r2SCAN meta-GGA run on TiTaCo [Fmmm] finished: Curie temperature = 73 K, magnetic transition temperature (MFA) = 95 K, Curie-Weiss temperature θCW = 95 K, magnon bandwidth W = 353 meV
r2SCAN+U run on SrNiRuO6 [C2] finished: Curie temperature = 44 K, magnetic transition temperature (MFA) = 71 K, Curie-Weiss temperature θCW = 71 K, magnon bandwidth W = 31 meV, spin-wave stiffness = 47 meV Å², exchange stiffness = 0.33 pJ/m
r2SCAN+U run on Pb3Mn5V2O16 [P-3m1] finished: Curie temperature = 66 K, magnetic transition temperature (MFA) = 170 K, Curie-Weiss temperature θCW = 140 K, magnon bandwidth W = 46 meV
r2SCAN+U run on Li3MnRhO6 [C2] finished: Curie temperature = 101 K, magnetic transition temperature (MFA) = 164 K, Curie-Weiss temperature θCW = -80 K, magnon bandwidth W = 60 meV, spin-wave stiffness = 298 meV Å², exchange stiffness = 1.1 pJ/m